Simulation summary

Mn4KAsS3 in P4/mmm; r2SCAN; ρ 3.18 g/cc; cohesive energy (E_coh) 3.80 eV/atom
Ga3Ti2 in P4/m; PBE; ρ 6.39 g/cc; signed distance to the hull of all other phases (positive above) -6 meV atom⁻¹; cohesive energy (E_coh) 4.14 eV/atom; density of states at the Fermi energy 0.59 per eV per atom